Relaxed structures from a DFT study of interstitial N at the C core of the basal 90° Shockley partial in SiC (P63mc)

They can include metastable forms and reference structures, such as a clean host or a free molecule. Learned potentials proposed many of the starting structures, and made any amorphous part.

The defect in the dipole's cell (C448NSi448, charge -3), relaxed in r2SCAN:
897
Lattice="19.5527 -20.1928 -1.5565 17.7566 20.1928 1.5522 0 0 12.3107" pbc="T T T"
Si 8.976 -2.405 -0.109
C 17.574 -17.965 -0.021
Si 19.366 -17.34 -0.018
C 19.455 -15.446 -0.019
Si 15.944 -14.797 -0.012
Si 21.243 -14.825 -0.025
C 15.977 -12.904 -0.011
C 21.29 -12.919 -0.02
Si 14.213 -12.278 -0.007
Si 19.518 -12.289 -0.015
Si 24.856 -12.308 -0.03
C 14.208 -10.403 -0.005
C 19.522 -10.394 -0.012
C 24.866 -10.394 -0.02
Si 12.432 -9.794 0
Si 17.744 -9.766 -0.008
Si 23.084 -9.754 -0.016
Si 28.432 -9.759 -0.021
C 12.414 -7.923 0.004
C 17.72 -7.872 -0.005
C 23.076 -7.843 -0.011
C 28.441 -7.83 -0.012
Si 8.886 -7.364 -0.005
Si 14.171 -7.283 0.002
Si 19.489 -7.24 -0.006
Si 24.857 -7.196 -0.012
Si 30.233 -7.204 -0.019
C 8.894 -5.522 -0.015
C 14.132 -5.407 0.008
C 19.436 -5.35 -0.005
C 24.83 -5.285 -0.004
C 30.259 -5.29 -0.022
Si 10.647 -4.897 0.011
Si 5.409 -4.814 -0.006
Si 15.875 -4.747 0.003
Si 21.202 -4.705 -0.008
Si 32.078 -4.688 -0.013
Si 26.619 -4.617 0.028
C 10.662 -3.068 0.024
C 5.488 -2.929 -0.009
C 15.779 -2.857 0.008
C 21.089 -2.81 -0.01
C 32.158 -2.785 -0.018
Si 13.993 -2.253 0.015
Si 3.787 -2.239 0.009
Si 19.269 -2.197 -0.004
Si 24.646 -2.114 0.013
Si 30.37 -2.107 -0.03
C 13.791 -0.365 0.027
C 19.059 -0.312 -0.004
C 36.005 -0.306 -0.013
C 26.565 -2.687 0.088
C 4.041 -0.347 0.052
Si 5.916 0.242 0.091
Si 11.991 0.223 0.069
Si 27.168 0.536 0.37
Si 9.425 0.206 1.23
C 8.07 -3.034 1.431
Si 25.08 0.53 1.405
C 8.972 2.104 1.401
C 20.224 -17.979 1.52
Si 22.03 -17.361 1.516
C 22.118 -15.462 1.515
C 16.808 -15.431 1.524
Si 18.586 -14.813 1.52
Si 23.919 -14.846 1.506
C 13.331 -12.884 1.532
C 18.631 -12.912 1.524
C 23.958 -12.933 1.511
Si 16.863 -12.284 1.527
Si 22.183 -12.294 1.518
C 11.551 -10.412 1.539
C 16.862 -10.398 1.531
C 22.192 -10.391 1.523
C 27.54 -10.405 1.516
Si 9.775 -9.809 1.542
Si 15.087 -9.777 1.535
Si 20.41 -9.761 1.527
Si 25.76 -9.752 1.52
C 9.765 -7.945 1.542
C 15.064 -7.894 1.538
C 20.391 -7.86 1.531
C 25.761 -7.83 1.527
Si 11.53 -7.325 1.55
Si 16.824 -7.256 1.536
Si 22.167 -7.224 1.529
Si 27.548 -7.186 1.531
C 6.254 -5.46 1.534
C 16.774 -5.371 1.54
C 22.12 -5.329 1.531
C 27.555 -5.268 1.545
Si 8.029 -4.878 1.502
Si 13.242 -4.785 1.548
Si 18.528 -4.726 1.536
Si 23.894 -4.674 1.533
Si 29.382 -4.656 1.531
C 2.882 -2.873 1.541
C 18.418 -2.833 1.538
C 23.778 -2.781 1.536
C 29.45 -2.76 1.532
Si 6.37 -2.359 1.537
Si 16.616 -2.216 1.546
Si 21.943 -2.174 1.533
Si 33.112 -2.173 1.525
C 1.332 -0.317 1.539
C 21.694 -0.292 1.531
C 33.355 -0.285 1.496
Si 19.896 0.328 1.54
Si 35.151 0.339 1.514
Si 29.926 0.398 1.525
C 3.347 2.195 1.533
C 14.387 2.181 1.543
C 19.723 2.221 1.541
Si 5.174 2.797 1.519
Si 10.755 2.762 1.505
Si 16.155 2.823 1.542
Si 21.468 2.864 1.541
Si 31.857 2.891 1.539
C 5.247 4.702 1.519
C 10.69 4.667 1.521
C 16.071 4.715 1.54
C 21.398 4.749 1.547
C 31.924 4.779 1.544
Si 7.054 5.313 1.491
Si 12.47 5.318 1.533
Si 17.84 5.355 1.543
C 7.081 7.236 1.514
C 12.447 7.23 1.537
C 17.8 7.251 1.545
C 28.43 7.319 1.55
Si 10.655 7.856 1.531
Si 16.014 7.87 1.543
Si 21.344 7.885 1.55
C 10.658 9.775 1.537
C 16.007 9.765 1.544
C 21.329 9.762 1.549
Si 14.229 10.403 1.542
Si 19.559 10.395 1.547
C 14.25 12.308 1.545
C 19.571 12.285 1.548
Si 16.039 12.93 1.546
Si 21.347 12.898 1.549
C 16.092 14.822 1.549
Si 16.25 17.996 1.549
C 11.51 -5.465 1.56
C 13.173 -2.896 1.557
Si 11.399 -2.307 1.555
Si 27.657 -2.09 1.606
C 11.182 -0.415 1.605
C 16.407 -0.33 1.554
Si 3.142 0.305 1.55
Si 14.59 0.286 1.575
C 30.081 2.288 1.557
C 24.908 2.383 1.552
Si 26.663 2.988 1.604
C 26.666 4.844 1.577
Si 23.15 5.402 1.555
Si 28.43 5.452 1.551
C 23.121 7.28 1.554
Si 26.655 7.911 1.558
C 26.646 9.77 1.555
Si 24.869 10.378 1.552
C 24.866 12.242 1.551
C 21.387 14.777 1.551
Si 17.888 15.45 1.551
C 17.996 17.343 1.553
C 6.735 -0.52 1.725
C 28.153 -0.24 1.736
C 8.252 -0.511 2.451
Si 7.931 2.743 2.948
Si 24.856 -12.308 3.049
Si 8.798 -2.334 2.978
Si 24.685 -2.118 3.044
C 30.816 -0.252 3.013
C 24.408 -0.236 3.003
Si 32.558 0.362 3.047
C 6.059 2.141 3.041
C 7.95 4.663 3.007
C 17.571 -17.965 3.06
Si 19.361 -17.343 3.057
C 19.454 -15.447 3.06
Si 15.952 -14.787 3.064
Si 21.243 -14.822 3.057
C 15.983 -12.898 3.068
C 21.289 -12.917 3.057
Si 14.214 -12.279 3.072
Si 19.517 -12.289 3.063
C 14.208 -10.404 3.075
C 19.522 -10.394 3.066
C 24.867 -10.394 3.059
Si 12.433 -9.793 3.079
Si 17.744 -9.767 3.07
Si 23.084 -9.754 3.063
Si 28.432 -9.758 3.059
C 12.417 -7.923 3.083
C 17.721 -7.873 3.074
C 23.075 -7.843 3.067
C 28.441 -7.831 3.07
Si 8.88 -7.328 3.076
Si 14.173 -7.282 3.078
Si 19.489 -7.241 3.071
Si 24.858 -7.197 3.067
Si 30.233 -7.205 3.072
C 8.872 -5.465 3.07
C 14.133 -5.406 3.081
C 19.437 -5.351 3.074
C 24.831 -5.288 3.069
C 30.261 -5.291 3.082
Si 5.41 -4.814 3.083
Si 10.612 -4.818 3.079
Si 15.874 -4.745 3.08
Si 21.201 -4.706 3.071
Si 32.084 -4.697 3.072
Si 26.621 -4.62 3.074
C 5.492 -2.938 3.085
C 10.568 -2.927 3.082
C 15.777 -2.853 3.085
C 21.085 -2.815 3.072
C 32.177 -2.805 3.076
C 26.572 -2.689 3.079
Si 3.78 -2.247 3.08
Si 13.985 -2.245 3.098
Si 19.269 -2.198 3.077
Si 30.408 -2.111 3.069
C 13.745 -0.36 3.127
C 3.96 -0.35 3.091
C 19.052 -0.314 3.073
C 35.984 -0.302 3.065
Si 5.758 0.245 3.115
Si 0.484 0.326 3.078
Si 17.255 0.312 3.084
Si 22.555 0.36 3.051
C 11.672 2.132 3.071
C 17.072 2.206 3.08
C 22.351 2.247 3.082
C 32.707 2.255 3.073
C 27.522 2.374 3.149
Si 13.456 2.789 3.082
Si 18.825 2.843 3.078
Si 24.07 2.928 3.103
Si 34.486 2.872 3.073
Si 29.276 2.992 3.092
C 13.382 4.688 3.075
C 18.744 4.731 3.081
C 24.032 4.8 3.104
C 29.302 4.848 3.085
Si 9.757 5.284 3.054
Si 15.16 5.338 3.08
Si 20.503 5.373 3.085
Si 25.786 5.44 3.111
Si 31.075 5.433 3.083
C 9.761 7.215 3.068
C 15.125 7.241 3.081
C 20.465 7.262 3.087
C 25.772 7.307 3.1
Si 7.978 7.867 3.059
Si 13.335 7.862 3.079
Si 18.685 7.878 3.084
Si 23.997 7.901 3.094
Si 29.315 7.916 3.09
C 13.333 9.769 3.08
C 18.673 9.764 3.085
C 23.984 9.766 3.091
Si 11.553 10.421 3.077
Si 16.899 10.4 3.083
Si 22.213 10.389 3.088
C 11.568 12.343 3.082
C 16.918 12.297 3.085
C 22.216 12.267 3.088
Si 18.699 12.919 3.087
Si 23.991 12.868 3.088
Si 13.365 12.952 3.082
C 13.409 14.849 3.084
C 18.75 14.806 3.089
Si 20.537 15.428 3.09
Si 15.218 15.466 3.086
C 15.321 17.362 3.085
Si 18.905 17.982 3.091
Si 11.889 0.23 3.166
Si 27.877 0.561 3.443
Si 8.34 0.251 4.229
Si 29.965 0.535 4.471
C 8.776 2.126 4.473
C 20.224 -17.978 4.597
Si 22.033 -17.358 4.597
C 22.12 -15.461 4.592
C 16.806 -15.435 4.603
Si 23.919 -14.85 4.584
Si 18.588 -14.81 4.602
C 13.327 -12.891 4.611
C 18.63 -12.911 4.602
C 23.959 -12.934 4.589
Si 16.863 -12.282 4.607
Si 22.183 -12.295 4.596
C 11.55 -10.412 4.615
C 16.862 -10.396 4.61
C 22.192 -10.392 4.602
C 27.539 -10.405 4.595
Si 9.775 -9.806 4.614
Si 15.087 -9.774 4.612
Si 20.41 -9.761 4.605
Si 25.76 -9.751 4.598
C 9.764 -7.942 4.609
C 15.063 -7.89 4.616
C 20.393 -7.859 4.609
C 25.761 -7.828 4.605
Si 11.524 -7.309 4.613
Si 16.824 -7.256 4.613
Si 22.17 -7.221 4.607
Si 27.545 -7.178 4.609
C 6.262 -5.458 4.614
C 11.497 -5.441 4.615
C 16.774 -5.371 4.617
C 22.126 -5.324 4.609
C 27.535 -5.246 4.623
Si 8.024 -4.819 4.618
Si 13.243 -4.791 4.621
Si 18.528 -4.725 4.614
Si 23.904 -4.668 4.607
Si 29.339 -4.607 4.608
C 2.877 -2.873 4.616
C 8.063 -2.947 4.6
C 13.178 -2.917 4.626
C 18.417 -2.833 4.616
C 23.812 -2.766 4.6
C 29.336 -2.636 4.604
Si 6.371 -2.287 4.627
Si 11.402 -2.346 4.65
Si 16.617 -2.216 4.622
Si 21.953 -2.172 4.605
Si 33.122 -2.172 4.606
C 1.328 -0.319 4.618
C 16.421 -0.33 4.624
C 21.694 -0.293 4.582
C 33.352 -0.283 4.604
Si 3.134 0.302 4.63
Si 14.615 0.289 4.636
Si 19.894 0.327 4.604
Si 35.151 0.34 4.613
Si 25.115 0.389 4.602
C 3.354 2.193 4.613
C 14.403 2.185 4.617
C 19.719 2.22 4.617
C 24.953 2.286 4.634
C 30.139 2.387 4.619
Si 10.678 2.693 4.582
Si 5.192 2.793 4.605
Si 16.163 2.826 4.618
Si 21.462 2.864 4.619
Si 31.892 2.935 4.617
C 10.657 4.631 4.6
C 5.253 4.698 4.597
C 16.076 4.717 4.617
C 21.395 4.75 4.623
C 31.941 4.807 4.619
Si 7.058 5.307 4.571
Si 12.453 5.3 4.611
Si 17.843 5.357 4.62
Si 23.143 5.413 4.631
Si 28.43 5.444 4.635
C 7.082 7.234 4.594
C 12.439 7.221 4.615
C 17.802 7.252 4.622
C 23.116 7.288 4.631
C 28.43 7.313 4.63
Si 10.654 7.859 4.609
Si 16.016 7.872 4.619
Si 21.342 7.889 4.627
Si 26.655 7.912 4.636
C 10.659 9.777 4.614
C 16.008 9.766 4.621
C 21.328 9.766 4.627
C 26.645 9.772 4.631
Si 14.23 10.407 4.618
Si 19.558 10.396 4.625
Si 24.871 10.385 4.629
C 14.25 12.312 4.621
C 19.571 12.285 4.626
C 24.868 12.254 4.627
Si 16.038 12.932 4.623
Si 21.347 12.899 4.628
C 16.091 14.823 4.625
C 21.387 14.776 4.629
Si 17.887 15.452 4.627
C 17.994 17.347 4.628
Si 16.244 17.997 4.625
Si 27.382 -2.064 4.672
C 11.127 -0.5 4.747
C 6.584 -0.388 4.657
Si 26.668 2.97 4.675
C 26.665 4.832 4.653
C 26.889 -0.233 4.798
C 9.639 -0.449 5.3
C 17.575 -17.966 6.136
Si 19.367 -17.341 6.14
C 19.456 -15.448 6.138
Si 15.944 -14.797 6.143
Si 21.244 -14.827 6.133
C 15.977 -12.904 6.144
C 21.29 -12.92 6.136
Si 14.212 -12.277 6.148
Si 19.518 -12.289 6.14
Si 24.857 -12.309 6.129
C 14.207 -10.402 6.15
C 19.523 -10.394 6.144
C 24.867 -10.395 6.136
Si 17.745 -9.766 6.148
Si 23.085 -9.754 6.14
Si 28.433 -9.759 6.135
C 23.076 -7.843 6.145
C 28.441 -7.83 6.143
Si 8.881 -7.343 6.145
Si 19.49 -7.24 6.149
Si 24.857 -7.196 6.144
Si 30.233 -7.204 6.136
C 8.879 -5.497 6.14
C 30.259 -5.29 6.134
Si 5.402 -4.822 6.147
Si 21.202 -4.705 6.148
Si 32.078 -4.688 6.143
C 5.471 -2.946 6.142
C 21.09 -2.81 6.147
C 32.159 -2.785 6.138
Si 30.371 -2.107 6.126
C 24.232 -0.261 6.105
C 36.001 -0.306 6.144
C 30.636 -0.218 6.079
Si 22.49 0.351 6.131
Si 32.494 0.373 6.125
C 11.693 2.131 6.125
Si 7.941 2.752 6.064
Si 13.466 2.798 6.144
C 7.952 4.67 6.109
Si 9.761 5.292 6.137
C 9.763 7.22 6.145
Si 7.98 7.866 6.139
Si 12.431 -9.79 6.151
C 12.413 -7.918 6.151
C 17.721 -7.872 6.151
Si 14.17 -7.28 6.155
C 14.131 -5.404 6.16
C 19.437 -5.35 6.152
C 24.83 -5.285 6.151
Si 10.617 -4.841 6.168
Si 15.874 -4.747 6.157
Si 26.619 -4.617 6.183
C 10.604 -3.001 6.179
C 15.778 -2.857 6.161
C 26.565 -2.687 6.243
Si 13.99 -2.253 6.166
Si 3.774 -2.242 6.158
Si 8.916 -2.193 6.154
Si 19.27 -2.197 6.153
Si 24.646 -2.114 6.169
C 13.811 -0.365 6.179
C 3.974 -0.347 6.168
C 19.06 -0.312 6.156
Si 12.023 0.228 6.195
Si 0.486 0.325 6.155
Si 5.802 0.252 6.193
Si 17.246 0.311 6.169
C 6.081 2.148 6.151
C 17.068 2.205 6.162
C 22.342 2.246 6.153
C 32.696 2.254 6.153
C 27.514 2.353 6.227
Si 18.824 2.84 6.159
Si 24.064 2.932 6.156
Si 29.272 2.946 6.176
Si 34.478 2.864 6.151
C 13.388 4.695 6.15
C 18.743 4.729 6.16
C 24.029 4.802 6.162
C 29.295 4.819 6.171
Si 15.163 5.34 6.154
Si 20.503 5.371 6.163
Si 25.787 5.44 6.185
Si 31.067 5.419 6.161
C 15.128 7.243 6.157
C 20.465 7.26 6.165
C 25.772 7.307 6.175
Si 13.338 7.865 6.152
Si 18.685 7.877 6.162
Si 23.997 7.901 6.17
Si 29.315 7.917 6.167
C 13.335 9.769 6.155
C 18.672 9.764 6.163
C 23.985 9.767 6.167
Si 11.555 10.417 6.155
Si 16.898 10.399 6.161
Si 22.214 10.391 6.166
C 11.573 12.333 6.16
C 16.916 12.296 6.162
C 22.219 12.27 6.166
Si 13.367 12.95 6.162
Si 18.698 12.918 6.164
Si 23.996 12.873 6.167
C 13.414 14.847 6.166
C 18.748 14.805 6.165
Si 20.534 15.427 6.167
Si 15.221 15.467 6.165
C 15.328 17.362 6.166
Si 18.902 17.981 6.168
Si 27.168 0.536 6.525
Si 9.439 0.324 7.051
C 9.009 2.184 7.525
Si 25.081 0.53 7.56
C 20.228 -17.98 7.678
C 22.12 -15.466 7.673
C 16.808 -15.431 7.679
Si 23.922 -14.852 7.664
Si 18.586 -14.813 7.676
C 13.331 -12.884 7.687
C 18.63 -12.912 7.679
C 23.959 -12.937 7.668
Si 16.863 -12.283 7.682
Si 22.184 -12.296 7.674
C 11.551 -10.413 7.691
C 16.862 -10.398 7.686
C 22.193 -10.392 7.679
C 27.54 -10.406 7.673
Si 9.775 -9.81 7.691
Si 15.086 -9.777 7.689
Si 20.41 -9.761 7.683
Si 25.76 -9.753 7.676
C 9.765 -7.948 7.686
C 15.063 -7.893 7.692
C 20.392 -7.86 7.687
C 25.761 -7.83 7.682
Si 11.528 -7.323 7.692
Si 16.824 -7.255 7.691
Si 22.167 -7.225 7.684
Si 27.548 -7.186 7.687
C 6.239 -5.48 7.691
C 11.507 -5.466 7.694
C 16.773 -5.37 7.694
C 22.12 -5.33 7.687
C 27.555 -5.268 7.7
Si 8.015 -4.899 7.679
Si 13.236 -4.781 7.696
Si 18.527 -4.725 7.691
Si 23.894 -4.674 7.689
Si 29.382 -4.656 7.686
C 8.043 -3.083 7.658
C 2.879 -2.875 7.698
C 13.164 -2.891 7.703
C 18.415 -2.832 7.693
C 23.778 -2.781 7.692
C 29.45 -2.761 7.688
Si 6.343 -2.391 7.696
Si 11.379 -2.3 7.695
Si 16.611 -2.215 7.702
Si 21.942 -2.174 7.69
Si 33.113 -2.173 7.681
C 6.571 -0.516 7.708
C 11.121 -0.408 7.69
C 1.329 -0.318 7.697
C 16.396 -0.33 7.717
C 21.694 -0.291 7.688
C 33.357 -0.285 7.654
Si 3.137 0.3 7.703
Si 14.57 0.284 7.74
Si 19.896 0.329 7.698
Si 35.154 0.338 7.673
Si 29.926 0.398 7.681
C 3.349 2.192 7.69
C 14.381 2.179 7.7
C 19.723 2.222 7.698
C 30.082 2.288 7.712
C 24.908 2.383 7.707
Si 5.179 2.792 7.674
Si 10.765 2.798 7.654
Si 16.151 2.821 7.699
Si 21.468 2.864 7.696
Si 31.857 2.891 7.694
C 5.25 4.7 7.677
C 10.709 4.695 7.677
C 16.07 4.714 7.696
C 21.398 4.75 7.703
C 26.666 4.844 7.732
C 31.924 4.78 7.699
Si 7.057 5.31 7.655
Si 12.479 5.332 7.689
Si 17.839 5.354 7.698
Si 23.15 5.402 7.71
Si 28.429 5.452 7.706
C 7.082 7.234 7.676
C 12.454 7.24 7.692
C 17.8 7.25 7.7
C 23.12 7.281 7.708
C 28.43 7.319 7.705
Si 10.658 7.858 7.688
Si 16.015 7.87 7.698
Si 21.344 7.885 7.704
Si 26.655 7.912 7.711
C 10.659 9.776 7.693
C 16.007 9.765 7.699
C 21.329 9.762 7.702
C 26.645 9.773 7.706
Si 14.229 10.404 7.697
Si 19.558 10.394 7.702
Si 24.87 10.382 7.706
C 24.865 12.247 7.704
C 14.25 12.309 7.7
C 19.569 12.283 7.703
Si 16.038 12.93 7.702
Si 21.345 12.896 7.705
C 16.092 14.822 7.704
C 21.38 14.772 7.705
Si 17.888 15.449 7.705
C 17.997 17.343 7.708
Si 16.25 17.996 7.705
Si 27.657 -2.09 7.761
C 8.057 -0.472 7.753
Si 26.663 2.988 7.759
C 28.153 -0.24 7.891
N 8.65 -0.75 9.079
Si 7.961 2.705 9.097
C 17.571 -17.965 9.215
Si 19.361 -17.343 9.212
C 19.453 -15.447 9.215
Si 15.952 -14.787 9.219
Si 21.243 -14.823 9.212
C 15.983 -12.898 9.223
C 21.289 -12.918 9.212
Si 14.214 -12.28 9.227
Si 19.517 -12.289 9.218
Si 24.859 -12.312 9.205
C 14.209 -10.406 9.229
C 19.522 -10.394 9.222
C 24.868 -10.397 9.214
Si 12.434 -9.797 9.229
Si 17.743 -9.766 9.225
Si 23.085 -9.756 9.218
Si 28.433 -9.758 9.214
C 12.417 -7.928 9.229
C 17.719 -7.873 9.229
C 23.076 -7.844 9.222
C 28.442 -7.831 9.225
Si 8.887 -7.357 9.229
Si 14.171 -7.282 9.23
Si 19.488 -7.241 9.226
Si 24.858 -7.198 9.222
Si 30.233 -7.205 9.228
C 8.889 -5.511 9.227
C 14.131 -5.406 9.231
C 19.436 -5.351 9.229
C 24.831 -5.289 9.224
C 30.261 -5.291 9.237
Si 10.636 -4.862 9.232
Si 5.404 -4.828 9.239
Si 15.871 -4.744 9.233
Si 21.2 -4.706 9.227
Si 32.084 -4.697 9.228
Si 26.621 -4.62 9.23
C 10.619 -2.995 9.245
C 15.769 -2.852 9.238
C 21.083 -2.815 9.227
C 32.178 -2.805 9.231
C 26.572 -2.689 9.234
Si 8.859 -2.465 9.188
Si 3.778 -2.25 9.24
Si 13.971 -2.246 9.247
Si 19.266 -2.198 9.232
Si 24.686 -2.118 9.2
Si 30.409 -2.111 9.224
C 3.972 -0.356 9.242
C 19.048 -0.314 9.23
C 30.816 -0.251 9.169
C 35.991 -0.303 9.225
C 24.409 -0.236 9.158
Si 5.778 0.235 9.234
Si 0.495 0.324 9.241
Si 17.248 0.311 9.242
Si 22.556 0.36 9.207
Si 32.558 0.362 9.203
C 6.082 2.131 9.191
C 11.658 2.127 9.227
C 17.07 2.206 9.236
C 22.352 2.247 9.237
C 32.707 2.255 9.228
Si 2.483 2.826 9.231
Si 13.447 2.779 9.239
Si 18.824 2.843 9.234
Si 34.485 2.872 9.228
Si 29.276 2.992 9.247
C 7.964 4.64 9.17
C 13.38 4.684 9.231
C 18.743 4.731 9.237
C 29.302 4.848 9.24
Si 9.764 5.283 9.21
Si 15.158 5.334 9.236
Si 20.502 5.372 9.24
Si 31.075 5.433 9.238
C 9.763 7.214 9.225
C 15.125 7.24 9.237
C 20.465 7.261 9.242
Si 7.98 7.865 9.218
Si 13.337 7.864 9.235
Si 18.685 7.877 9.239
Si 23.997 7.9 9.248
Si 29.316 7.916 9.244
C 13.334 9.77 9.238
C 18.672 9.763 9.24
C 23.984 9.765 9.244
Si 11.553 10.421 9.234
Si 16.898 10.399 9.239
Si 22.21 10.385 9.243
C 11.569 12.343 9.238
C 16.917 12.296 9.24
C 22.21 12.259 9.244
Si 18.698 12.917 9.242
Si 23.984 12.857 9.243
Si 13.365 12.952 9.238
C 13.409 14.849 9.239
C 18.748 14.805 9.245
Si 20.535 15.425 9.246
Si 15.219 15.466 9.242
C 15.323 17.362 9.242
Si 18.903 17.981 9.248
C 5.476 -2.956 9.254
C 13.678 -0.365 9.287
Si 11.763 0.218 9.31
C 27.522 2.374 9.304
Si 24.071 2.928 9.258
C 24.032 4.8 9.259
Si 25.786 5.44 9.266
C 25.773 7.307 9.254
Si 27.877 0.561 9.599
Si 8.379 0.146 10.539
Si 29.964 0.536 10.626
C 8.8 2.041 10.636
Si 22.036 -17.358 10.749
C 22.12 -15.462 10.745
Si 23.919 -14.853 10.735
C 23.959 -12.937 10.742
C 27.54 -10.407 10.749
C 8.061 -3.055 10.747
C 21.694 -0.293 10.736
Si 10.68 2.675 10.74
Si 7.066 5.289 10.726
C 20.226 -17.977 10.75
C 16.806 -15.434 10.758
Si 18.587 -14.81 10.756
C 13.329 -12.893 10.767
C 18.629 -12.911 10.757
Si 16.863 -12.282 10.762
Si 22.183 -12.296 10.75
C 11.554 -10.416 10.77
C 16.861 -10.396 10.765
C 22.192 -10.392 10.756
Si 9.777 -9.818 10.771
Si 15.086 -9.775 10.767
Si 20.41 -9.761 10.76
Si 25.761 -9.752 10.753
C 9.769 -7.961 10.768
C 15.061 -7.89 10.77
C 20.392 -7.859 10.764
C 25.761 -7.828 10.76
Si 11.531 -7.334 10.768
Si 16.822 -7.255 10.768
Si 22.17 -7.221 10.762
Si 27.545 -7.178 10.764
C 6.253 -5.479 10.773
C 11.515 -5.477 10.77
C 16.771 -5.37 10.771
C 22.125 -5.324 10.764
C 27.535 -5.246 10.778
Si 8.023 -4.899 10.763
Si 13.25 -4.8 10.776
Si 18.526 -4.725 10.769
Si 23.904 -4.668 10.762
Si 29.339 -4.607 10.763
C 2.879 -2.87 10.78
C 13.19 -2.92 10.786
C 18.413 -2.833 10.771
C 23.812 -2.766 10.755
C 29.336 -2.636 10.759
Si 11.418 -2.379 10.807
Si 6.386 -2.307 10.771
Si 16.61 -2.216 10.776
Si 21.953 -2.172 10.759
Si 33.122 -2.172 10.762
Si 27.382 -2.064 10.827
C 6.588 -0.402 10.811
C 1.354 -0.319 10.784
C 16.402 -0.33 10.776
C 33.353 -0.283 10.759
Si 3.177 0.297 10.797
Si 14.583 0.285 10.787
Si 19.895 0.327 10.757
Si 35.153 0.341 10.769
Si 25.116 0.389 10.757
C 3.368 2.188 10.771
C 14.396 2.181 10.772
C 19.719 2.22 10.771
C 24.954 2.286 10.789
C 30.139 2.387 10.775
Si 5.209 2.777 10.758
Si 16.159 2.823 10.774
Si 21.462 2.864 10.774
Si 31.891 2.935 10.772
Si 26.668 2.97 10.831
C 10.655 4.618 10.757
C 5.259 4.686 10.754
C 16.074 4.714 10.774
C 21.394 4.75 10.778
C 26.665 4.832 10.808
C 31.941 4.807 10.774
Si 12.451 5.294 10.766
Si 17.841 5.355 10.776
Si 23.143 5.413 10.786
Si 28.431 5.443 10.79
C 7.085 7.223 10.751
C 12.438 7.217 10.769
C 17.801 7.251 10.778
C 23.117 7.287 10.786
C 28.431 7.313 10.785
Si 10.654 7.856 10.765
Si 16.015 7.87 10.775
Si 21.342 7.887 10.782
Si 26.656 7.91 10.79
C 10.659 9.775 10.77
C 16.008 9.765 10.777
C 21.327 9.761 10.782
C 26.646 9.769 10.784
Si 14.23 10.406 10.775
Si 19.557 10.394 10.78
Si 24.87 10.378 10.783
C 24.866 12.243 10.782
C 14.25 12.312 10.777
C 19.567 12.282 10.781
Si 16.039 12.931 10.779
Si 21.343 12.893 10.782
C 16.092 14.823 10.781
C 21.381 14.77 10.786
Si 17.888 15.452 10.783
C 17.996 17.347 10.787
Si 16.246 17.997 10.782
C 11.016 -0.549 11.006
C 26.89 -0.233 10.954
C 9.485 -0.574 11.774
C 30.635 -0.218 12.234
Si 7.951 2.708 12.225
C 24.232 -0.261 12.26
Si 0.492 0.326 12.309
Si 17.245 0.31 12.317
Si 22.49 0.351 12.285
Si 32.493 0.374 12.279
C 6.096 2.138 12.318
C 11.691 2.12 12.287
C 17.068 2.204 12.314
C 22.343 2.246 12.308
C 32.695 2.255 12.308
Si 13.464 2.792 12.302
Si 18.824 2.84 12.313
Si 24.064 2.932 12.311
Si 29.272 2.946 12.331
Si 34.477 2.865 12.306
C 7.959 4.64 12.265
C 13.384 4.689 12.306
C 18.743 4.729 12.315
C 24.03 4.802 12.318
C 29.295 4.819 12.326
Si 9.759 5.281 12.29
Si 15.16 5.337 12.31
Si 20.503 5.37 12.318
Si 25.787 5.439 12.341
Si 31.067 5.418 12.316
C 9.762 7.212 12.301
C 15.126 7.241 12.313
C 20.465 7.259 12.321
C 25.773 7.307 12.331
Si 7.98 7.864 12.292
Si 13.335 7.86 12.308
Si 18.685 7.877 12.318
Si 23.997 7.899 12.326
Si 29.317 7.914 12.322
C 13.334 9.766 12.311
C 18.672 9.763 12.319
C 23.984 9.764 12.323
Si 11.555 10.416 12.31
Si 16.899 10.399 12.317
Si 22.211 10.385 12.321
C 11.574 12.332 12.315
C 16.917 12.296 12.318
C 22.214 12.262 12.321
Si 13.367 12.95 12.318
Si 18.698 12.918 12.32
Si 23.99 12.855 12.322
C 13.414 14.847 12.322
C 18.748 14.806 12.322
Si 20.535 15.429 12.325
Si 15.221 15.467 12.321
C 15.328 17.362 12.322
Si 18.906 17.981 12.329
C 27.514 2.353 12.382
